Simulation summary

## 180° domain wall on the (100) plane of Pca2_1 ZrO2, with the tetragonal pattern reversed and the polar layers in register
HSE06 on r²SCAN+rVV10 geometries results
remark: not checked against measurements
calculated band gap (of a single domain, on the supercell's k-mesh): 5.52 eV
calculated band gap (with the walls, on the supercell's k-mesh): 5.28 eV
valence band edge relative to the single-domain value: 0.15 eV
ΔE_CBM (vs. single domain): -0.09 eV

## wurtzite Al0.75Sc0.25N doped with 16.7% La on the cation sites, (0001)-oriented film at -3% biaxial strain, single Al28Sc12La8N48 special quasirandom structure
r²SCAN+rVV10 results
remark: the same calculation in HSE06 missed its lab check
calculated band gap (counting any defect levels): 2.52 eV

## antipolar orthorhombic (Pbca) Hf0.5Zr0.5O2 with Al on 6.25% of the cation sites and compensating vacancies on 1.56% of the O sites, clamped to the polar phase's (111) plane at 0% biaxial strain, in its own lowest orientation, one quasi-random Hf15Zr15Al2O63 cell
PBEsol results
remark: not checked against measurements
calculated band gap (counting any defect levels): 3.69 eV

## wurtzite AlN with Sc on 50% of the cation sites, with the dopants confined to every second basal plane, stress-free, Al24Sc24N48 cell
HSE06 on r²SCAN+rVV10 geometries results
remark: this method missed its lab check
calculated band gap (counting any defect levels): 4.51 eV

## Pbcn-phase HfO2 with Sr substituting 3.12% of the cations, compensated by O vacancies at 1.56% of O sites, Hf31SrO63 SQS supercell, one configuration, matched to the polar phase's (001) plane at -1% biaxial strain, own lowest-energy orientation
PBEsol results
remark: not checked against measurements
calculated band gap (counting any defect levels): 3.84 eV

## HfO2:Sm (6.25 cat%) in the monoclinic P21/c phase with compensating V_O on 1.56% of sites, stress-free, Hf30Sm2O63 SQS supercell, one configuration
r²SCAN+rVV10 results
remark: not checked against measurements; 4f levels left out
calculated band gap (counting any defect levels): 4.36 eV

## wurtzite Al0.67Sc0.33N doped with 8.33% La on the cation sites, uniform switching path through layered-hexagonal, (0001) film, ε_biax = +2%, one quasirandom Al28Sc16La4N48 cell
HSE06 on r²SCAN+rVV10 geometries results
calculated band gap (at the transition state): 2.14 eV

## rhombohedral neodymium aluminate
DD-PBE0 on r²SCAN+rVV10 geometries results
remark: functionals give different space groups; 4f levels left out
calculated band gap: 6.07 eV

## polar orthorhombic (Pca21) ZrO2 with Ga on 12.5% of the cation sites and compensating vacancies on 3.12% of the O sites, stress-free, Zr28Ga4O62 SQS supercell, one configuration
HSE06 on r²SCAN+rVV10 geometries results
remark: not checked against measurements; the polar phase is strongly distorted
calculated band gap (counting any defect levels): 5.39 eV

## layered hexagonal GaN alloyed with Dy (16.7% of the cation sublattice), flat layers imposed, stress-free, Ga40Dy8N48 SQS supercell, one configuration
HSE06 on r²SCAN+rVV10 geometries results
remark: this method missed its lab check; 4f levels left out
calculated band gap (counting any defect levels): 2.31 eV

## sphalerite-structure Ga0.75Sc0.25N:Al (16.7 at.% of cations), stress-free, Ga28Sc12Al8N48 SQS supercell, one configuration
PBEsol results
remark: the same calculation in HSE06 missed its lab check
calculated band gap (counting any defect levels): 2.59 eV

## anatase TiO2:Zr (1 Zr_Ti per 8 f.u.), pseudomorphic (101) layer, biaxial strain ε_∥ = -2%, sp. gr. Cm
DD-PBE0 on r²SCAN+rVV10 geometries results
remark: not checked against measurements
calculated band gap: 3.67 eV

## perovskite phase of LaAlO3, pseudomorphic (001) layer, equibiaxial strain -1%, crystal symmetry I4/mcm
PBEsol results
remark: not checked against measurements
calculated band gap: 3.35 eV

## monoclinic (P21/c) ZrO2 with S on 3.12% of the anion sites, stress-free, Zr32O62S2 cell
LDA results
remark: not checked against measurements
calculated band gap (counting any defect levels): 2.31 eV

## antiparallel ZrSe2 homobilayer with the stacking sequence AbC AcB, at 4 GPa vertical pressure, sites listed from the bottom up, capitals for anions
HSE06 on r²SCAN+rVV10 geometries results
remark: not checked against measurements
calculated band gap: 1.15 eV

## antipolar orthorhombic Hf0.5Zr0.5O2 (Pbca) with 12.5 cat.% La, 6.25 cat.% Ti and charge-compensating oxygen vacancies (3.12% of O sites), stress-free, Hf13Zr13La4Ti2O62 SQS supercell, one configuration
HSE06 on r²SCAN+rVV10 geometries results
remark: not checked against measurements
calculated band gap (counting any defect levels): 4.81 eV